Calculated properties

At the HLE16 level, BaCdO2 (R-3m) shows a mean electronic relative permittivity of 4.131, a long-wavelength refractive index (mean over directions) of 2.033 and a birefringence (extraordinary less ordinary index) of -0.061.

At the r2SCAN+D3(BJ) level, Ti3S4Te2 (P3m1) shows a density of 4.481 g/cm³, a mean distance to the nearest neighbour of 2.491 Å, a lattice constant a of 3.515 Å, a lattice constant c of 18.26 Å and a mean distance from the Ti site to its first shell of neighbours of 2.415 Å.